DFT results

- Tl₂AuI₃Br₂ (P1̄): r2SCAN hole mass (harmonic mean over directions) 0.241 m_e
- CuAs2O6 (P-1), -1.6% uniaxial strain along [010]: r²SCAN+D3(BJ) calculated band gap 1.60 eV
- TiTaMn₄ (F4̄3m): SevenNet-0 (machine-learned potential) longitudinal speed of sound in a polycrystal 5.056 km/s, transverse speed of sound in a polycrystal 1.882 km/s, elastic Debye temperature 270.4 K
- Li3MoO3H3 (R3): PET-OMAD-S (machine-learned potential) elastic constant C44 29.48 GPa, Poisson's ratio (Hill average) 0.199, longitudinal speed of sound in a polycrystal 5.733 km/s, transverse speed of sound in a polycrystal 3.514 km/s, elastic Debye temperature 539.1 K